DFT results

crystal  symmetry  case  functional  result
Mg2CdTeSe2  No. 36  at 300 K  r2SCAN+rVV10  cubic-to-harmonic force ratio in percent at classical thermal displacements 23; % of heat-carrying phonon scattering from 4ph processes 15; percentage of lattice thermal conductivity from wave-like tunnelling 2
CoTe2  P-3m1  -  PBEsol+SOC  ωp (E ∥ a) 5.0 eV; Drude plasma energy ħω_p in the c direction 3.4 eV